DFT results

GeSe, sheet
functional: revPBE
ionization potential (IP): 4.4 eV

lanthanum yttrium oxide (LaYO3) (P2_1/m), (010) surface plane, 3.8 Å film
functional: DFT (PBE)
ionization potential (IP): 4.7 eV

GeBiSbTe4 (R3m), two-dimensional crystal, 2 layers
functional: rev-vdW-DF2
remark: doubtful
ionization potential (IP): 4.8 eV

wolframite-type ScTaO4 (P2/c), (001) surface, 10.1 Å film
functional: WC
ionization potential (IP): 6.7 eV

magnesium carbonate (MgCO3) (Pnma), (110) surface plane, 9.4 Å film
functional: DFT (LDA)
ionization potential (IP): 6.6 eV

Al4Ga2Te3Se3, two-dimensional crystal
functional: DFT (LDA)
remark: doubtful
ionization potential (IP): 5.2 eV

tantalum pentoxide (Ta2O5) (Cmmm), (110) surface plane, 11.1 Å film
functional: LAK
ionization potential (IP): 6.8 eV

PbSeO3 (P21/m), (001) surface, 19.2 Å film
functional: DFT (LDA)
ionization potential (IP): 6.1 eV

wurtzite MgTe (P63mc), (10-10) surface, 16.0 Å film
functional: DFT (LDA)
ionization potential (IP): 6.1 eV

M'-type yttrium tantalate (010) surface, 5.4 Å film
functional: DFT (PBE)
ionization potential (IP): 7.5 eV

Ba2CaB2O6 (100) surface (C2/m), 8.4 Å film
functional: DFT (PBEsol)
ionization potential (IP): 4.1 eV

GaAl3As4 (R3m), (11-20) surface, 10.0 Å film
functional: DFT (LDA)
ionization potential (IP): 5.4 eV

LiBiO3 (R-3c), (11-20) surface, 8.2 Å film
functional: DFT (PBE)
ionization potential (IP): 7.2 eV

W2S3Te (Pmc2_1), two-dimensional crystal, 1 layer
functional: r2SCAN+rVV10
remark: doubtful
ionization potential (IP): 5.1 eV

WSSe (P-3m1), two-dimensional crystal, 2 layers
functional: HSEsol
ionization potential (IP): 6.1 eV

silver fluorosulfate (AgSO3F) (C2/m), two-dimensional crystal, 1 layer
functional: DFT (LDA)
ionization potential (IP): 7.1 eV

alpha-cristobalite silica (001) surface (P4_12_12), 7.0 Å film
functional: HSE06@PBE
ionization potential (IP): 9.4 eV
measured: SiO2 (amorphous): ionisation energy 9.4 eV

GeSiO4 (P-421m), (100) surface, 8.7 Å film
functional: DFT (PBE)
ionization potential (IP): 8.3 eV

cesium zirconium iodide (Cs2ZrI6) (Fm-3m), (111) surface plane, 6.7 Å film
functional: DFT (PBEsol)
ionization potential (IP): 5.7 eV

InAl2P3 (P3m1), (11-20) surface, 5.9 Å film
functional: HSE06@PBE
ionization potential (IP): 6.0 eV

LiBeAs (001) surface (P4/nmm), 6.1 Å film
functional: PBE0@PBE
ionization potential (IP): 3.9 eV

SnSiO4 (P-421m), (100) surface, 9.1 Å film
functional: RPBE
ionization potential (IP): 7.2 eV

CuPt-ordered InGaAs2 (R3m), (11-20) surface, 6.3 Å film
functional: HSEsol
ionization potential (IP): 5.4 eV

Al2GaP2As (010) surface (Imm2), 5.9 Å film
functional: RPBE+D3
ionization potential (IP): 5.2 eV